Simulation summary

- orthorhombic Ti6CdSn (space group Pmm2): PBEsol atomic volume 17.3 Å^3/atom
- B-Ta2O5, biaxial ε_∥ = -2%, (100) plane: BEEF-vdW conduction-band effective mass 2.06 mₑ
- orthorhombic Ag3Cu3Pt (space group Cmcm), +1% biaxial strain parallel to (100), zero out-of-plane strain: r2SCAN mean nearest-neighbour distance 2.646 Å, shortest Cu–X distance (X in the first shell) 2.482 Å, maximum first-shell Cu–neighbour separation r_max 3.105 Å
- cubic Y4Po3Te (space group Pm-3m): PBEsol heat of formation -1.07 eV per atom
- CrCu7 (space group Fm-3m): HISS density of states N(E) averaged over approximately E_F ± 0.2 eV 0.238 states/eV per atom, near-E_F spin polarization -32.87 %, highest spin moment of any atom 4.002 Bohr magnetons
- kesterite Cu2ZnGeTe4, under uniaxial strain of +1.5% in the [001] direction: r2SCAN atomic volume 27.3 Å^3/atom
- tetragonal Be8CoIrAl2 (space group P-4m2), under uniaxial strain of +1% in the [100] direction: PET-OMAD-S (machine-learned potential) atomic volume 9.2 Å^3/atom
- hexagonal V4PbC2As (space group P-6m2), at the lattice parameters of V4GaC2As: PBEsol bulk modulus K 270 GPa